r2SCAN run on ruthenium oxide (RuO2) (space group P4_2/mnm, tetragonal), carbon interstitial, energetically preferred site, C with 4 neighboring O (remark: run without spin, though r2SCAN would give the crystal moments) finished: net Bader charge of carbon = 2.08 e, Bader atomic volume of carbon = 2.4 Å^3
HSE06-D3(BJ)//r2SCAN+rVV10 run on amorphous SiO2 with 1.4 free OH per nm², etch step (*O)3Si(OH) + HF(g) + H2O(g) → (*O)2SiF(OH) + *OH + H2O(g) (HF breaking the Si-O back bond, with H2O as the proton's relay), at the Si that starts bonded to O at 1.62, O at 1.63, O at 1.65 and O at 1.66 Å, whose 1.66 Å bond breaks, 1.45 nm² cell (remark: r2SCAN+rVV10 missed its lab check on barriers; one patch of a glass that a learned potential made; one site of one small amorphous model; other bonds change too; the surface is metastable, as it has a lower form) finished: overall energy barrier (largest increase from any state to a subsequent one, including desorption) = 0.72 eV